| Crystal | Space group | System | Functional | Calculated maximum bandgap in the neighbourhood of the Fermi energy [eV] | Calculated energy separation between the highest filled and lowest empty states [eV] | Total magnetization of the cell [μB] | Highest spin magnetic moment among all atomic sites [μB] |
|---|---|---|---|---|---|---|---|
| SnF2 | P41212, No. 92 | In_{Sn} defect, 1 out of 8 | HSE06@PBE | 1.565 | 1.327 | 1 | 0.290 |